First-principles data

TiCl4 adsorbed on Mo(110), with half a layer of O in threefold hollows (2×1), coverage 0.89 per nm², intact / vdW-DF2 (remark: not checked against measurements; partly dissociated, with a bond stretched by over 18%; at best metastable, as a reacted form is lower in r2SCAN+rVV10) / adsorption energy E_ads (negative = exothermic): -1.15 eV
SiH3(NMe2) adsorbed on bare monoclinic ZrO2(-111), coverage 0.75 per nm², intact / HSE06-D3//r2SCAN+rVV10 (remark: not checked against measurements) / adsorption energy E_ads (negative = exothermic): -1.89 eV
Y(EtCp)3 adsorbed on α-cristobalite SiO2(101) with 4.9 single silanols per nm², adsorbed without dissociation, 0.61/nm² / RPBE-D3//r2SCAN+rVV10 (remark: the same calculation in r2SCAN+rVV10 missed its lab check) / adsorption energy E_ads (negative = exothermic): -1.03 eV
SiH₃ adsorbed on silicon (100)-(2×1) with one OH and one H on every dimer, the OH groups lined up on the same side of the row, adsorbed without dissociation, 0.85/nm² / RPBE-D3//r2SCAN+rVV10 (remark: not checked against measurements; at best metastable, as a reacted form is lower in r2SCAN+rVV10; a bond of the surface opens) / adsorption energy E_ads (negative = exothermic): -0.83 eV
adsorbed HCOOH on the O-terminated TiN(111) surface, where O fully occupies the next N layer and every third O carries one H, adsorbed without dissociation, 1.08/nm² / r2SCAN+rVV10 (remark: not checked against measurements; an idealized termination) / adsorption energy E_ads (negative = exothermic): -0.94 eV
MeNH2 adsorbed on β-Si3N4(0001) with 6.0 NH2 and 6.0 NH per nm², coverage 0.67 per nm², intact / HSE06-D3//r2SCAN+rVV10 (remark: not checked against measurements) / adsorption energy E_ads (negative = exothermic): -0.34 eV
Cl atom adsorbed on Ir(111) at a CO precoverage of 5.8 nm⁻², A = 1.03 nm² / optB88-vdW//rev-vdW-DF2 (remark: the same calculation in rev-vdW-DF2 missed its lab check on clean surfaces) / E_ads (negative if bound): -3.01 eV / E_ads − E_ads(clean surface), positive if weaker: 0.11 eV
EtSH adsorbed on bare Cu(111), coverage 1.14 per nm², intact / vdW-DF2 (remark: the same calculation in r2SCAN+rVV10 missed its lab check) / adsorption energy E_ads (negative = exothermic): -0.49 eV
SiClF₃ on the mixed silicon/titanium-terminated Ti₅Si₃ (0001) surface / rev-vdW-DF2 (remark: this method missed its lab check; the program warned about an electronic state; some starts fell apart, so it may be short-lived) / E_ads (negative if bound): -1.85 eV / formation energy referenced to gas-phase HF, SiH₄, HCl and H₂: -6.49 eV
HMe-amd adsorbed on Al/Ir-terminated IrAl(110), HMe-amd: N,N'-dimethylacetamidine / r2SCAN+rVV10//rev-vdW-DF2 (remark: the same calculation in rev-vdW-DF2 missed its lab check) / E_ads (negative if bound): -1.83 eV / formation energy E_f with respect to gaseous CH₄, NH₃ and H₂: 3.32 eV
TiCl4 adsorbed on Si0.5Ge0.5(100), with OH on each dimer's Si and H on its Ge, on alternate sides of the row, coverage 0.82 per nm², intact / RPBE-D3//r2SCAN+rVV10 (remark: not checked against measurements; one random arrangement of the alloy) / adsorption energy E_ads (negative = exothermic): -0.74 eV
monatomic Br adsorbate on a slab of Ru(0001) with H filling every fcc hollow, coverage of 0.99 × 10¹⁴ cm⁻² / vdW-DF2 (remark: not checked against measurements; a bond of the surface opens) / adsorption energy E_ads (negative = exothermic): -1.85 eV / energy of adsorption from half an isolated Br₂ molecule: -0.79 eV
cyclopentadiene molecule adsorbed on the (111) face of rhodium / rev-vdW-DF2 (remark: this method missed its lab check) / E_ads (negative if bound): -2.29 eV / formation energy relative to CH₄(g) and H₂(g): 3.71 eV
AlMe3 adsorbed on bare α-Al2O3(0001), adsorbed without dissociation, 0.73/nm² / RPBE-D3//r2SCAN+rVV10 (remark: not checked against measurements; counts from the monomer, though the vapour can be largely dimers; at best metastable, as a reacted form is lower in r2SCAN+rVV10) / adsorption energy E_ads (negative = exothermic): -3.42 eV
N,N-dimethylsilylamine adsorbed on clean Al(111), adsorbed without dissociation, 0.91/nm² / rev-vdW-DF2 (remark: the same calculation in r2SCAN+rVV10 missed its lab check) / adsorption energy E_ads (negative = exothermic): -0.68 eV
adsorbed SiBr₄ on clean anatase-TiO₂(101), adsorbed without dissociation, 0.86/nm² / r2SCAN+rVV10 in VASP (remark: not checked against measurements; at best metastable, as a reacted form is lower in r2SCAN+rVV10) / adsorption energy E_ads (negative = exothermic): -1.09 eV